First-principles data

* Mg₂HgZnSe₂S₂ (C2): WC energy of mixing from Mg2HgZnSe4 and Mg2HgZnS4 in the I-42m structure 3.202 meV/atom, hole mass (harmonic mean over directions) 0.404 m_e, shear modulus (Hill average) 16.27 GPa, Young's modulus (Hill average) 44.58 GPa, highest zone-centre vibration of the computed cell 348.8 cm⁻¹, Poisson's ratio (Hill average) 0.370
* ZrTiGe₂O₈ (I-4): HSE06 shear modulus (Hill average) 79.59 GPa, Young's modulus (Hill average) 213.6 GPa, energy of mixing from ZrGeO4 and TiGeO4 in the I41/a structure 18.82 meV/atom, Poisson's ratio (Hill average) 0.342, longitudinal speed of sound in a polycrystal 7.567 km/s, transverse speed of sound in a polycrystal 3.712 km/s
* Ge₇SSe₃Te₃ (Cm), Sb-for-Ge substitution (site 2 of 7), 1 in 28: PET-MAD-S 1.6 (machine-learned potential) substitution energy 0.36 eV
* BaCa3Ge2 (Pmc21), (110) surface, 13.0 Å film: HSE12+SOC calculated smallest direct gap 0.744 eV
* In₉GaSn₂ (P4/mmm), neutral Ga on the In site (site 3 of 4), 24-atom cell, from the pure elements: vdW-DF-cx (remark: doubtful: it includes the strain energy of another functional's geometry) formation energy 0.02 eV
* Ca₂MgPAs (Cmc2₁), neutral P monovacancy, 30-atom cell: TPSS calculated widest gap near the Fermi level 1.118 eV, calculated gap between filled and empty levels 0.000 eV
* Mo4Cr3 (I4/mmm), W substituting for Cr (8-fold site), 1 in 15: GGA-PBEsol substitution energy 0.04 eV
* ZnP2 (Pna21), (010) surface, 7.6 Å film: LDA (remark: doubtful: it includes the strain energy of another functional's geometry) surface energy 1.35 J/m2
* MnCoGa₂ (P4/mmm), Ni-for-Co substitution, 1 in 8: r²SCAN (remark: doubtful) substitution energy -0.51 eV
* HfPt3S8 (C2/m), sheet, 1 layer: rVV10 electron affinity 5.31 eV
* Ti₄AlSiN₂ (P-6m2), (11-20) slab, 7.4 Å film: r²SCAN work function 3.39 eV
* MgZnSeTe (R3m), P-for-Se substitution, 1 in 16: r²SCAN calculated widest gap near the Fermi level 2.191 eV, calculated gap between filled and empty levels 0.000 eV
* WB2 (R-3m): r2SCAN-L density of states within about 0.2 eV of the Fermi level 0.132 states/eV per atom
* AgRu (R-3m), (11-20) surface, 6.8 Å film: r²SCAN work function 4.39 eV
* AgAuAl₂O₄ (P-6m2), (11-20) slab, 4.3 Å film: HSE12s electron affinity 3.25 eV
* InGaS₂ (Cm): HSE06+D3 mean spacing of the layers 4.729 Å